DFT results

Ca2PbSnSe4 (Cmmm)
functional: r²SCAN+rVV10
volumetric mass density: 5.55 g/cc
energy above the lowest-energy combination of other phases: 21 meV/atom
cohesive energy Ec: 4.16 eV/atom

ZrSnO4 (Pca21)
functional: r²SCAN
magnetic moment per atom: 0.0 μB/atom